First-principles data

Compound, Symmetry, Theory, Formation energy per atom [eV atom⁻¹]
Zn2CoF6, P42/mnm, r²SCAN+U, -2.52
CeMnInCl6, "P42nm, tetragonal", r²SCAN+U, -1.89